Relaxed structures from a DFT study of Al substituting for Co at the coincidence interface of Si-terminated CoSi2(111) with Ru(0001)

They can include metastable forms and reference structures, such as a clean host or a free molecule. Learned potentials proposed many of the starting structures, and made any amorphous part.

A slab (AlCo34Ru52Si70), relaxed in r2SCAN with the first 34 atoms held:
157
Lattice="9.3964 3.255 0 -7.5171 6.51 0 0 0 34.78" pbc="T T F"
Ru 3.912 2.855 12.574
Ru 2.38 4.944 12.574
Ru 4.955 5.226 12.574
Ru -1.651 2.217 12.725
Ru 1.214 2.445 12.683
Ru 6.659 3.095 12.683
Ru -4.788 6.826 12.725
Ru 0.772 7.237 12.725
Ru 3.374 7.486 12.683
Ru -3.25 4.467 12.837
Ru -0.377 4.727 12.837
Ru -2.039 7.086 12.837
Ru 9.387 3.257 13.3
Si -0.111 2.362 14.631
Si -5.432 5.419 14.631
Si -1.889 5.427 14.641
Si -0.124 8.499 14.631
Si 3.792 1.951 14.658
Si 1.656 5.5 14.658
Si 5.798 5.575 14.658
Co 3.749 4.342 14.96
Co 1.771 1.116 15.12
Co 7.531 4.242 15.12
Co 1.944 7.668 15.12
Co -3.706 4.341 15.526
Co -0.04 4.396 15.526
Co -1.921 7.544 15.526
Si 1.897 3.27 16.08
Si 5.603 3.274 16.08
Si 9.387 3.257 16.092
Si 3.747 6.482 16.08
Si -1.857 3.215 16.226
Si -3.821 6.505 16.226
Si 0.011 6.56 16.226
Al 3.893 2.729 4.705
Ru 1.292 0.901 6.498
Ru -3.051 2.937 6.518
Ru -0.292 3.164 6.52
Ru 2.346 3.473 6.473
Ru 5.288 3.743 6.473
Ru 7.943 3.938 6.501
Ru -4.628 5.186 6.519
Ru -1.887 5.439 6.524
Ru 0.833 5.661 6.518
Ru 3.592 5.94 6.498
Ru -3.45 7.561 6.492
Ru -0.714 7.929 6.511
Ru 2.007 8.185 6.496
Ru -1.595 2.26 8.54
Ru 1.121 2.47 8.524
Ru 3.91 2.74 8.486
Ru 6.678 2.99 8.522
Ru 9.387 3.252 8.524
Ru 2.281 5.018 8.523
Ru 5.048 5.294 8.521
Ru -4.793 6.754 8.546
Ru 0.713 7.275 8.534
Ru 3.448 7.548 8.512
Ru -3.181 4.537 8.566
Ru -0.47 4.747 8.565
Ru -1.996 6.998 8.571
Ru 2.438 3.392 10.534
Ru 5.221 3.673 10.534
Ru 3.585 5.963 10.549
Ru -3.04 2.963 10.636
Ru 0.82 5.667 10.637
Ru -3.451 7.668 10.625
Ru 1.265 0.893 10.668
Ru -0.298 3.169 10.682
Ru 7.978 3.917 10.661
Ru -4.643 5.176 10.681
Ru -1.891 5.427 10.726
Ru -0.728 7.941 10.685
Ru 2.001 8.22 10.667
Si 3.75 4.346 17.513
Si 1.85 1.101 17.562
Si 7.51 4.322 17.563
Si 1.891 7.613 17.563
Si -3.765 4.342 17.753
Si -0.006 4.349 17.753
Si -1.891 7.601 17.753
Co 1.918 3.247 18.367
Co 5.616 3.308 18.368
Co 9.388 3.26 18.355
Co 3.716 6.48 18.368
Co -1.883 3.213 18.472
Co -3.81 6.536 18.472
Co 0.032 6.543 18.473
Si 0.03 2.16 19.178
Si 3.768 2.197 19.207
Si -5.676 5.405 19.178
Si -1.887 5.43 19.208
Si 1.882 5.402 19.206
Si 5.603 5.434 19.207
Si -0.014 8.725 19.178
Si -0.006 0.007 20.686
Si 1.879 3.261 20.706
Si 5.63 3.269 20.706
Si 3.749 6.513 20.706
Si -1.884 3.261 20.759
Si -3.767 6.518 20.759
Si -0.005 6.52 20.759
Co 0.003 2.168 21.472
Co 3.754 2.183 21.502
Co -5.656 5.427 21.472
Co -1.885 5.432 21.494
Co 1.877 5.428 21.502
Co 5.627 5.431 21.503
Co -0.005 8.7 21.472
Si -3.773 4.347 22.249
Si -0.003 4.34 22.249
Si -1.883 7.608 22.25
Si 1.874 1.087 22.254
Si 3.752 4.347 22.251
Si 7.513 4.35 22.255
Si 1.869 7.601 22.255
Si 0.007 2.181 23.767
Si 3.743 2.169 23.804
Si -5.645 5.421 23.767
Si -1.884 5.433 23.79
Si 1.872 5.445 23.804
Si 5.646 5.426 23.806
Si -0.014 8.695 23.767
Co 3.754 4.346 24.547
Co 1.86 1.068 24.569
Co -3.769 4.35 24.55
Co -0.006 4.34 24.55
Co 7.541 4.345 24.571
Co -1.878 7.606 24.551
Co 1.862 7.625 24.569
Si -0.003 0.005 25.335
Si -1.892 3.271 25.327
Si 1.884 3.257 25.319
Si 5.633 3.271 25.321
Si -3.75 6.517 25.326
Si -0.009 6.504 25.327
Si 3.747 6.509 25.32
Si -3.753 4.34 26.843
Si 3.755 4.346 26.85
Si -0.003 4.359 26.842
Si -1.895 7.597 26.843
Si 1.846 1.057 26.851
Si 7.557 4.342 26.853
Si 1.858 7.648 26.855
Co -1.886 3.233 27.622
Co 1.891 3.194 27.612
Co 5.685 3.309 27.614
Co -3.789 6.533 27.621
Co 0.022 6.528 27.622
Co 3.689 6.534 27.612
Si 1.865 5.355 28.25
Si 3.826 2.207 28.251
Si -0.001 2.303 28.274
Si -5.537 5.365 28.27
Si -1.885 5.433 28.263
Si 5.572 5.48 28.253
Si -0.114 8.624 28.275
